When interstitial Fe in α-Al2O3 (space group R-3c) (charge +1, spin 3/2, about Ci symmetry, nucleus: Al with 6 O at 1.84 to 1.98 Å, 3.68 Å from the atom with the most spin, mean of 2 alike) is calculated with PBEsol on HSE06 geometries, the quadrupole coupling eQVzz/h of ²⁷Al is -2.31 MHz and the net spin on the atom (in its Voronoi cell) is 0.004 electrons.

When P diffusing interstitially in nickel monosilicide (NiSi) (space group Pnma, #62) (resting state: P_Ni + kicked-out Ni) is calculated with PBEsol on rescaled r²SCAN geometries (remark: not checked against measurements; reaching this path from the most stable site may cost more), the migration barrier for diffusion within the (001) plane (without zero-point energy) is 1.78 eV and the migration barrier for diffusion within the (001) plane (with zero-point energy from r2SCAN) is 1.76 eV.